Computed values

| Compound | Symmetry | Theory | Average volume per atom [Å³ per atom] |
|---|---|---|---|
| LiZrRhSn | F-43m, #216 | HSE06 | 16.5 |
| BaBi2O4 | R-3m, #166 | rVV10 | 18.4 |